Computed values

compound, case, method, remark, effective correlation energy U_eff at charge state +1 [eV], effective correlation energy U_eff at charge state 0 [eV], effective correlation energy U_eff at charge state -1 [eV]
a Si vacancy near the interface of SiO2 on 4H-SiC(11-20), "3.8 Å into the 4H-SiC from interface 1, at a site bonded to 4 C", HSE06, one site in one model; the defect moves or rebonds away from this site; this method missed its lab check, 0.88, 0.15, 0.23